Simulation summary

According to MVS, K₅AuO₂Se [P4/mmm] has a computed Eg of 1.8 eV. According to AFQMC, Cl [P2₁/c] has a cohesive energy (E_coh) of 1.457 eV per atom. Experiment gives Cl (solid, Cmce) a cohesive energy of 1.4 eV per atom (0 K). At the AM05 level, WTa3 [Immm] shows a density of states N(E) averaged over approximately EF ± 0.4 eV of 1.074 states/eV per atom. At the PBEsol level, Au3NbTe4 [P-43m] shows a hole effective mass mh* harmonically averaged over directions of 0.277 mₑ, a modulus of rigidity (Hill average) of 17.70 GPa, an isotropic Young's modulus in the Voigt–Reuss–Hill (VRH) scheme of 44.64 GPa, an elastic constant C11 of 59.06 GPa and an elastic constant C12 of 17.24 GPa. According to PBE0, KLa₂NbO₆ [C2/m] has a lowest zone-center optical phonon frequency (negative if imaginary) of 91.88 1/cm. At the HSE06 level, MgZn₃Se₄ [P4̄m2] (in the unit cell of MgZn₃S₄) shows a computed Eg of 3.3 eV. At the r2SCAN level, SrZn₂In [F4̄3m] (remark: without LO-TO splitting) shows a highest-frequency Γ mode without LO–TO splitting of 163 1/cm. According to LDA (VWN), SrMgAg₂In₂ [P3̄m1] (shear strain of +4.5% between the [11̄00] and [0001] directions) has a density of states N(E) averaged over approximately EF ± 0.2 eV of 0.430 states/eV per atom.